DFT results

When the F_i–Mg_Si complex in 4H-carborundum (on the quasi-cubic site of Si, net spin 1 μB at charge 0 and 0 μB at charge -1) is calculated with DD-r²SCAN, the transition level above valence band (0/-1) is 1.28 eV and the transition level below conduction band (0/-1) is 2.22 eV.
When the reactant complex of the gas-phase abstraction Ni(tmeda)Cl2 + O → Ni(CH3N(CH3)CH2CHN(CH3)CH3)Cl2 + OH (triplet; tmeda: tetramethylethylenediamine) is calculated with ωB97M-V//ωB97X-D3(BJ) (remark: not checked against measurements), the enthalpy at 298 K relative to the separated reactants is -62.2 kJ/mol.
We ran HSE06-D3(BJ)//r²SCAN+rVV10 on the ligand transfer O* + SF4 → O-SF3* + F*, which hands F to a top Co atom (originally bonded to 5 O) on CoO(100) at zero adsorbate coverage (1.42 nm² cell) (remark: not checked against measurements; includes a rearrangement of the surface) and found that its reaction energy (from the separated reactants to the product) is -0.87 eV.
We ran RPBE//rev-vdW-DF2 on the reaction Al(C2H5)3* + NiCl2* → Al(C2H5)3Cl* + NiCl* on Al-terminated NiAl(100) (remark: this method puts whole depositions too far uphill) and found that its reaction energy (each species adsorbed separately) is -0.27 eV.
When the reaction O-SnBr3* + H2O → O-SnBr2(OH)* + HBr (co-reactant's ligand exchange; following O-H* + SnBr4 → O-SnBr3* + HBr; the grafted Sn is bonded to one O of the surface) on α-cristobalite SiO2(101) surface with 4.9 single silanol groups/nm² (1.63 nm² cell) is calculated with HSE06-D3(BJ)//r²SCAN+rVV10 (remark: not checked against measurements), the adsorption energy before reaction (negative if bound) is -0.89 eV, the reaction energy (from the separated reactants to the separated products) is 0.65 eV, the reaction energy (from the separated reactants to the adsorbed products, before desorption) is 0.15 eV and the desorption energy of the gaseous product is 0.50 eV.
We ran HSE06 ΔSCF on r²SCAN+rVV10 geometries on a Cl atom (bonded to Al, and to Hf of the surface; one of 2 alike) of intact adsorbed AlCl3 on monoclinic HfO2 with a fluorinated (001) face carrying bridging fluorine at an areal density of 7.6 nm⁻² (coverage 0.95 per nm²) (remark: not checked against measurements; one of several forms of this termination; the surface is metastable, as it has a lower form) and found that its core-level Cl 2p3/2 binding-energy shift (relative to Cl bonded to Al in gaseous AlCl3) is -1.58 eV.
When the gas-phase protolysis ScCp2Cl + N2H4 → Sc(NH2NH)Cp2 + HCl is calculated with ωB97X-D3(BJ), the Sc-Cl distance (reacting bond in the first reactant) is 2.37 Å, the Sc-Cl Mayer bond order (reacting bond in the first reactant) is 1.00, the Hirshfeld charge on the Sc in the first reactant is 0.44 e, the H-N distance (reacting bond in the second reactant) is 1.02 Å and the H-N Mayer bond order (reacting bond in the second reactant) is 0.99.
When the band of the antisymmetric deformation of CH3 bonded to Si (mixed with the umbrella of CH3 bonded to N; 5 modes per cell) at the reacting site after the step SiMe3(NMe2) → SiMe3* + NMe2* on bare β-Si3N4(0001) (1.5 nm² cell) is calculated with rev-vdW-DF2 (remark: such values missed their lab check in r2SCAN+rVV10; the product may have lower forms), the harmonic wavenumber (intensity-weighted mean) is 1372 cm-1.
When breakdown of CHNC already adsorbed on Co/Si-terminated CoSi2(110) into CH* and CN* is calculated with r²SCAN+rVV10//rev-vdW-DF2 (remark: not checked against measurements), the reaction energy (each species adsorbed separately) is -0.35 eV.
When ferroelectric t-BaTiO3(001) (P4mm) between (001)-oriented platinum plates with no voltage across them (17 cation planes thick, ending in TiO2, fcc Pt strained to fit the film, abrupt single-domain model) is calculated with self-consistent HSE06 on r²SCAN+rVV10 geometries (remark: not checked against measurements; carriers spilled into the film in r2SCAN+rVV10, so barriers and fields reflect a pinned band edge, not the interface; sensitive to the k-mesh; a hybrid is unreliable in the metal), the out-of-plane electric field in the film (negative if it opposes the polarization) is -2.9 MV/cm.
When the reaction RhO(Cp)* → RhO* + (Cp)* on Rh(100) is calculated with optB88-vdW//rev-vdW-DF2 (remark: this method puts whole depositions too far uphill; a bond is so stretched that an adsorbate may be little more than its pieces), the reaction energy (each species adsorbed separately) is -0.28 eV.
When CoCl2* dissociation to CoCl* and Cl* on the Co/Si-terminated CoSi(100) surface with 13.7 preadsorbed Si atoms per nm² (1.17 nm² cell) is calculated with r²SCAN+rVV10//rev-vdW-DF2 (remark: this method puts whole depositions too far uphill; it may split as it lands; the surface itself rearranges; the layer rearranges into a higher form than its reference, and a lower one may exist; the slab's lower magnetic state isn't used), the reaction energy (each species adsorbed separately) is -0.76 eV.
We ran optB88-vdW//rev-vdW-DF2 on splitting of chemisorbed SiF2I2 into adsorbed SiF2I and an iodine adatom on Si-terminated Mo5Si3(110) (remark: not checked against measurements) and found that its reaction energy (each species adsorbed separately) is -1.87 eV.
When the sublimation Ga2(C6H14NO)2(Me)4(s) → Ga2(C6H14NO)2(Me)4(g) (C6H14NO has SMILES CC(C)N([O-])C(C)C) (molecular crystal, space group P-1, 1 formula unit per primitive cell, hypothetical packing copied from the Al analogue) is calculated with rev-vdW-DF2 (remark: this method missed its lab check on differences between like compounds), the change in zero-point energy on sublimation is -1.9 kJ/mol.
When an interstitial Ta atom in organosilicate glass (SiCOH) with 25% CH2 bridges (charge 0, mean over cells) is calculated with PBEsol on r²SCAN geometries (remark: not checked against measurements; the glass is a bond-switching model; a lower path may be missing), the barrier to migrate 10 Å from its lowest site is 3.24 eV.
When a Zn atom (bonded to 3 O at 1.93 to 2.09 Å and 1 N at 1.95 Å; bonded to the added N; 1.4 Å into the amorphous InGaZnO4 from the interface) at an O vacancy with added N (charge -1; 2.2 Å into the amorphous InGaZnO4 from the interface) in a stack of amorphous SiO2 on amorphous InGaZnO4 (model 2) is calculated with PBEsol ΔSCF on HSE06 geometries (remark: atoms' shifts narrowly missed their lab check; one small model of the interface; includes a wider rearrangement of the stack), the core-level Zn 2p binding-energy shift (relative to the same atom without the defect) is -0.50 eV, the initial-state part of the Zn 2p shift (relative to the same atom without the defect) is -0.34 eV and the final-state (screening) part of the Zn 2p shift (relative to the same atom without the defect) is -0.16 eV.